Calculated properties

CoRh<sub>2</sub>Ru in #166 by PBEsol -> longitudinal speed of sound in a polycrystal 6.548 km/s, transverse speed of sound in a polycrystal 3.770 km/s, elastic Debye temperature 532.3 K
thallium hexafluorogermanate in #225 by PET-MAD-S 1.6 (machine-learned potential) -> longitudinal speed of sound in a polycrystal 2.429 km/s, transverse speed of sound in a polycrystal 1.363 km/s, elastic Debye temperature 174.5 K